Crystal & Symmetry & Method & Remark & Highest zone-center phonon [cm⁻¹] \\
\hline
Au3Sn & I4/mmm, #139 & MACE-MPA-0 (machine-learned potential) & without LO-TO splitting & 106 \\